Calculated properties

Compound	Symmetry	Case	Functional	max. atomic spin moment m_s [Bohr magnetons]
ZnMn2SnO6	R3, no. 146	-	DFT-PBEsol	3.723
Cs2PuO2Cl4(001) surface	C2/m, no. 12	5.9 Å thick film	DFT (r2SCAN)	2.253
RbTiSe2	C2/c, no. 15	-	DFT (LDA)	1.116
Sr2Ru3O8(110) surface	C2/m, no. 12	16.2 Å thick film	HISS	1.444